Calculated properties

When the (010) surface of Pd2Sb in Cmc2_1, No. 36 is calculated with RPA, on RPBE's structures, the adsorption energy of CO in the RPA is -0.72 eV.
When the (111) surface of Zr2Ir6B in Fm-3m is calculated with RPA, on RPBE's structures, the adsorption energy of CO in the RPA is -1.58 eV.
We ran RPA, on RPBE's structures on the (010) surface of AgY2Se in Cmcm, No. 63 and found that its adsorption energy of CO in the RPA is -0.40 eV.
We ran RPA, on RPBE's structures on the (001) surface of WRu3Si2 in P4/mmm and found that its adsorption energy of CO in the RPA is -0.70 eV.